## AlN(10-10) with one NH2 adsorbed at each top-layer Al site and one H at each top-layer N site, surface N atom (bonded to 3 Al, and to Al of the adsorbate; 1.8 Å below the adsorbate-free surface's top heavy atom) beside the adsorbed product of the step N-AlMe(OiPr)* + N2H4 → N-Al(OiPr)(NHNH2)* + CH4 (earlier: AlMe2(OiPr) monomer binds at N-H and loses Me as CH4), coverage 1.08 per nm²
HSE06 ΔSCF on r²SCAN+rVV10 geometries results
remark: its lab check passed, but had no case like this; the product may have lower forms
EB(N 1s) (adsorbate-free surface E_vac = 0, calibrated to one experimental line): 400.70 eV
N 1s core-level shift with respect to the substrate line: -0.24 eV